Q: What does r²SCAN give for As_i in 4H-silicon carbide (polytype 4H, total charge Q = +5)?
A: The distance from As to C (the nearest C) is 1.90 Å, the stretching force constant between As and C (the nearest C) is 12.2 eV/Å², the distance from As to C (the 2nd to 4th nearest C) is 1.92 Å and the stretching force constant between As and C (the 2nd to 4th nearest C) is 10.9 eV/Å².